First-principles data

| Crystal | Symmetry | Case | Method | Result |
|---|---|---|---|---|
| MnNi$_{5}$ | Cmmm | (100) face, slab thickness = 5.2 Å | r²SCAN | total magnetic moment per atom 1.33 μB/atom |
| BaAg$_{7}$Zn$_{5}$ | Cm | Au$_{\mathrm{Ag}}$ (next to 6 Ag, 2 Ba and 4 Zn), 1 in every 14 substituted | HSEsol | near-Fermi-level density of states (DOS, window half-width ≈ 0.4 eV) 0.319 states/eV per atom |